Computed values

With derived from HSE06, and from the study of a defect (r2SCAN, against HSE06's band edges), we obtain for an interstitial hydrogen atom (H<sub>i</sub>) in low cristobalite (SiO<sub>2</sub>) a ΔE<sub>f</sub>(H⁺) for E<sub>F</sub> at the donor level of hydrogen of 3.13 eV.
With derived from HSE06, and from the study of a defect (r2SCAN, against HSE06's band edges), we obtain for an interstitial hydrogen atom (H<sub>i</sub>) in alpha-SrSiO<sub>3</sub> in C2/c, monoclinic a ΔE<sub>f</sub>(H⁺) for E<sub>F</sub> at the donor level of hydrogen of 2.17 eV.
With derived from HSE06, and from a hydrogen-like model (on r2SCAN's band mass), and from the study of a defect (r2SCAN, against HSE06's band edges), we obtain for an interstitial hydrogen atom (H<sub>i</sub>) in monoclinic InGa<sub>2</sub>AlO<sub>6</sub> in C2/c, monoclinic a ΔE<sub>f</sub>(H⁺) for E<sub>F</sub> at the donor level of hydrogen of 1.49 eV.